Calculated properties

| Formula | Space group | System | Functional | Electron affinity [eV] |
|---|---|---|---|---|
| ordered Hg0.5Zn0.5S | R3m | (11-20) face, 4.0 Å film | PBEsol | 3.99 |